LaZn3O4 [Pm-3n] by HSE => density of states N(E) averaged over approximately E_F ± 0.4 eV 0.151 states/eV per atom, Hill shear modulus 46.18 GPa, Young's modulus (Voigt–Reuss–Hill average) 124.8 GPa, single-crystal elastic constant C11 266.0 GPa, single-crystal elastic constant C12 76.05 GPa, single-crystal elastic constant C44 27.20 GPa
Rb2InGaAs2O [Cm], at 2 GPa by HSE => largest Rb–ligand distance in the first coordination shell 3.038 Å, volume change -5.996 %
Mg2Cd2Se3Te [C2] by PET-MAD-S 1.6+D3(BJ) (machine-learned potential) => formation energy per atom -1.02 eV per atom
Ba3Ge4 [Immm] by r²SCAN => cell length a 4.290 Å, b 5.076 Å, lattice constant c 19.66 Å, mass density 5.451 g/cm^3, avg. NN distance r_NN 2.955 Å, minimum first-shell distance around Ge 2.574 Å
Fe4Ir8In3Ga [Pm-3m] by GGA-PBEsol => formation energy per atom 0.00 eV per atom
manganese silicon nitride [P6_3/mmc], on the lattice of MnCN2 by r²SCAN (remark: doubtful) => near-E_F spin polarization 28.50 %
Fe3NiN4 [P-43m] by r²SCAN (remark: doubtful: two programs disagree under PBEsol) => n(589 nm) 2.659, imaginary part of the refractive index at 193 nm 1.593
As4Te3S3 [Cm], +2.4% biaxial strain in the (001) plane, other dimensions held by r²SCAN+D3(BJ) => hole effective mass m_h* harmonically averaged over directions 0.802 m_e, energy relative to the unstrained structure 6.658 meV per atom, mean in-plane stress σ_∥ (positive = tensile) 1.694 GPa
Cd2HgBeTe4 [Cm] by HSE => formation energy per atom -0.44 eV per atom
Zr2CoPtCu2In2 [P-4m2] by r²SCAN => density of states N(E) averaged over approximately E_F ± 0.2 eV 0.338 states/eV per atom, near-E_F spin polarization -26.60 %, Hill shear modulus 50.96 GPa, Young's modulus (Voigt–Reuss–Hill average) 136.3 GPa, single-crystal elastic constant C11 229.0 GPa, single-crystal elastic constant C12 61.65 GPa
vanadium diarsenide [I4/mmm] by r²SCAN+D3(BJ) => volume per atom 14.9 Å^3/atom
Ag2HgSnTe4 [Fmm2] by r²SCAN => volume per atom 34.0 Å^3/atom